DFT results

* WAl12 [Im-3], Pb substituting for Al, 1 in 24: HSE06 (remark: doubtful) ΔE_sub 1.25 eV